| formula | space group | system | functional | remark | result |
|---|---|---|---|---|---|
| NaYRuH6 | F-43m | -0.8% biaxial strain in the (111) plane | vdW-DF3-opt2 | - | E(ε) − E(0) 0.633 meV per atom; direction-averaged in-plane stress σ<sub>ip</sub> (positive for tension) -1.220 GPa |
| Cs<sub>3</sub>RbTe<sub>2</sub> | P-4m2 | (001)-plane biaxial strain: -1.5% | DFT-r2SCAN | - | E(ε) − E(0) 1.487 meV per atom; direction-averaged in-plane stress σ<sub>ip</sub> (positive for tension) -0.274 GPa |
| palladium | - | +3.6% axial strain along [110] at fixed cross-section | GFN1-xTB (tight binding) | - | E(ε) − E(0) 10.96 meV per atom; uniaxial stress (+ tensile, − compressive) 5.632 GPa |
| Ti3InN | Pm-3m | +4.5% uniaxial strain along [001], other dimensions held | SCAN | - | E(ε) − E(0) 6.454 meV per atom; uniaxial stress (+ tensile, − compressive) 5.080 GPa |
| HgZn<sub>5</sub>S<sub>4</sub>Te<sub>2</sub> | R3 | +4.5% shear, axes [11-20] and [0001] | PET-OMAD-S (machine-learned potential) | - | E(ε) − E(0) 3.048 meV per atom; shearing stress 0.954 GPa |
| GaAl<sub>3</sub>N<sub>4</sub> | P-43m | (111)-plane biaxial strain: +0.75% | DFT-PBEsol | - | E(ε) − E(0) 1.607 meV per atom; direction-averaged in-plane stress σ<sub>ip</sub> (positive for tension) 3.480 GPa |
| CsK<sub>2</sub>RbAu<sub>2</sub>P<sub>2</sub> | Pm | +2% (001) biaxial strain, out-of-plane dimension fixed | DFT-r2SCAN | - | E(ε) − E(0) 3.215 meV per atom; direction-averaged in-plane stress σ<sub>ip</sub> (positive for tension) 0.786 GPa |
| Mg2AgZn2Hg | C2/m | +2.25% biaxial strain in the (001) plane | DFT-HSE06 | doubtful | E(ε) − E(0) 8.133 meV per atom |
| RbHgScF<sub>6</sub> | P312 | -2.4% axial strain in the [11-20] direction | DFT-r2SCAN | - | E(ε) − E(0) 0.761 meV per atom; uniaxial stress (+ tensile, − compressive) -0.501 GPa |
| InGaS<sub>2</sub> | P2<sub>1</sub>/m | (010)-plane biaxial strain: +2.4% | MACE-MPA-0 (machine-learned potential) | - | E(ε) − E(0) 2.633 meV per atom; direction-averaged in-plane stress σ<sub>ip</sub> (positive for tension) 0.564 GPa |
| Ba<sub>2</sub>LaNbO<sub>6</sub> | I4/m | +0.8% axial strain in the [100] direction | DFT-PBEsol | - | E(ε) − E(0) 0.377 meV per atom; uniaxial stress (+ tensile, − compressive) 0.956 GPa |
| CrVO4-type indium orthovanadate | - | +2.25% shear, axes [010] and [001] | SCAN+rVV10 | - | E(ε) − E(0) 0.854 meV per atom; shearing stress 0.972 GPa |
| indium(II) telluride | Fm-3m | (111)-plane biaxial strain: +2.4% | MACE-MPA-0 (machine-learned potential) | - | E(ε) − E(0) 5.026 meV per atom; direction-averaged in-plane stress σ<sub>ip</sub> (positive for tension) 1.058 GPa |
| Ca3WO6 | P21/c | +2.25% shear strain between [100] and [010] | PET-MAD-S 1.6 (machine-learned potential) | - | E(ε) − E(0) 1.460 meV per atom; shearing stress 1.630 GPa |
| CsAuCdSe<sub>2</sub> | Cmme | +1.5% (001) biaxial strain, out-of-plane dimension fixed | DFT-r2SCAN | - | E(ε) − E(0) 1.732 meV per atom; direction-averaged in-plane stress σ<sub>ip</sub> (positive for tension) 0.562 GPa |
| CuHg<sub>2</sub>GaSe<sub>4</sub> | I-4 | +0.75% shear, axes [110] and [001] | GAM | - | E(ε) − E(0) 0.120 meV per atom; shearing stress 0.185 GPa |
| beryllium telluride | F-43m | +4.5% shear, axes [110] and [001] | GFN1-xTB (tight binding) | - | E(ε) − E(0) 10.10 meV per atom; shearing stress 3.364 GPa |
| Li<sub>2</sub>H<sub>6</sub>PtO<sub>6</sub> | P-3 | (0001)-plane biaxial strain: -1.5% | rVV10 | - | E(ε) − E(0) 1.278 meV per atom; direction-averaged in-plane stress σ<sub>ip</sub> (positive for tension) -1.849 GPa |
| MgZnO<sub>2</sub> | P-3m1 | +0.5% axial strain in the [0001] direction | DFT (LDA) | - | E(ε) − E(0) 0.217 meV per atom; uniaxial stress (+ tensile, − compressive) 1.503 GPa |
| zinc monoxide | I4cm | (110)-plane biaxial strain: -3% | DFT-PBEsol | - | E(ε) − E(0) 18.69 meV per atom; direction-averaged in-plane stress σ<sub>ip</sub> (positive for tension) -6.947 GPa |
| Ti2Mo2S5Se3 | P3m1 | +1.12% shear strain between [11-20] and [1-100] | GFN1-xTB (tight binding) | - | E(ε) − E(0) 0.291 meV per atom; shearing stress 0.442 GPa |
| chalcopyrite AgTlSe2 | I-42d | -2.25% biaxial strain in the (100) plane | DFT-PBEsol | - | E(ε) − E(0) 3.244 meV per atom; direction-averaged in-plane stress σ<sub>ip</sub> (positive for tension) -0.817 GPa |
| orthorhombic nickel monogermanide | - | +3% axial strain in the [010] direction | DFT-HSE06 | doubtful | E(ε) − E(0) 5.346 meV per atom |
| pseudobrookite-type dialuminium titanium pentaoxide | - | +1.2% axial strain in the [010] direction | DFT-PBEsol | - | E(ε) − E(0) 1.242 meV per atom; uniaxial stress (+ tensile, − compressive) 3.261 GPa |
| NiPt<sub>5</sub>Fe<sub>2</sub> | I4/mmm | (001)-plane biaxial strain: -2.4% | EAM (force field) | - | E(ε) − E(0) 10.52 meV per atom; direction-averaged in-plane stress σ<sub>ip</sub> (positive for tension) -5.391 GPa |
| zinc-blende cadmium monosulfide | F-43m | -2% axial strain in the [001] direction | PET-OMAD-S (machine-learned potential) | - | E(ε) − E(0) 0.732 meV per atom; uniaxial stress (+ tensile, − compressive) -0.471 GPa |
| H3SBr | R3m | +3% uniaxial strain along [1-100] | BEEF-vdW | doubtful: it relaxed to a cell whose proportions differ from the given one's by over 8% | E(ε) − E(0) 0.651 meV per atom; uniaxial stress (+ tensile, − compressive) 0.353 GPa |
| GaAl2P3 | I-4m2 | +2% biaxial strain in the (001) plane | MS-B86bl | - | E(ε) − E(0) 7.258 meV per atom; direction-averaged in-plane stress σ<sub>ip</sub> (positive for tension) 2.607 GPa |
| Ti<sub>3</sub>Zn<sub>2</sub>Ga | P4/mmm | (001)-plane biaxial strain: +1.5% | PET-OMat-S (machine-learned potential) | - | E(ε) − E(0) 1.628 meV per atom; direction-averaged in-plane stress σ<sub>ip</sub> (positive for tension) 0.983 GPa |
| MgNiTh<sub>2</sub>N<sub>4</sub> | Pmm2 | +1.5% shear, axes [001] and [100] | HSE12s | - | E(ε) − E(0) 0.179 meV per atom; shearing stress 0.266 GPa |
| CaC2-type barium dioxide | - | +3% shear, axes [001] and [110] | OFR2 | - | E(ε) − E(0) 1.391 meV per atom; shearing stress 0.922 GPa |
| n = 3 Ruddlesden–Popper Sr<sub>4</sub>Ti<sub>3</sub>O<sub>10</sub> | - | (001)-plane biaxial strain: +0.5% | rigid-ion Morse (force field) | - | E(ε) − E(0) 0.447 meV per atom; direction-averaged in-plane stress σ<sub>ip</sub> (positive for tension) 1.102 GPa |